First-principles data

* rhombohedral Ge1 O3 Sr1 [R32], under an applied pressure of 15 GPa: GGA-PBE lattice parameter along the a axis 5.596 Å, c lattice constant 13.19 Å, D_calc 5.802 g/cm^3, avg. NN distance r_NN 1.997 Å, shortest O–neighbor distance in the first coordination shell 1.919 Å, maximum distance from O to its first-shell neighbors 1.962 Å [experiment: Ge1 O3 Sr1 (triclinic, P-1) at ambient pressure: density 4.47 g/cm³ (direct density measurement)]
* B2 TiRu [Pm-3m], at 10 GPa: GGA-PBEsol lattice parameter along the a axis 3.005 Å, D_calc 9.116 g/cm^3, avg. NN distance r_NN 2.602 Å, shortest Ti–neighbor distance in the first coordination shell 2.602 Å, maximum distance from Ti to its first-shell neighbors 2.602 Å, volume strain ε_V -3.867 % [experiment: TiRu (CsCl type, Pm-3m) at ambient pressure: a = 3.06 Å]
* SiGe [Pm]: GGA-PBE lattice parameter along the a axis 6.855 Å, lattice constant b 3.962 Å, c lattice constant 12.99 Å, D_calc 3.790 g/cm^3, avg. NN distance r_NN 2.408 Å, β (conventional cell) 90.00 degrees
* tetragonal Hf1 N2 O1 Ti2 [I4mm], biaxial ε_∥ = -3%, (001) plane: DFT-LDA lattice parameter along the a axis 2.956 Å, c lattice constant 13.11 Å, D_calc 9.222 g/cm^3, avg. NN distance r_NN 2.060 Å, shortest O–neighbor distance in the first coordination shell 2.101 Å, maximum distance from O to its first-shell neighbors 2.275 Å